a-InGaZnO4, O atom (bonded to 1 In, 1 Ga and 1 Zn; to 1 In, 2 Ga and 1 Zn without the defect; 1.29 Å from the defect) at an O vacancy (charge +2; the missing O was bonded to 2 In and 1 Zn; nearest metals In at 2.2 Å, Ga at 2.4 Å, Zn at 2.7 Å, Ga at 3.0 Å and In at 3.0 Å) / DFT (r2SCAN) (remark: not checked against measurements; a learned potential made the glass; without the cell's charged background, about 0.2 eV higher per unit of positive charge; with the core hole its sign may differ) / O 1s binding energy shift in the initial-state approximation, relative to the O mean in the pristine film: -0.04 eV / initial-state contribution to the O 1s binding energy shift, referenced to the same atom with no defect present: -0.41 eV